First-principles data

Compound	System	Theory	Alloy formation energy referenced to the corresponding InSbTe3 and InSbSe3 sheets [meV/atom]
ordered InSbTe2.5Se0.5	2D sheet	PET-OMat-S+D3(BJ) (machine-learned potential)	18.81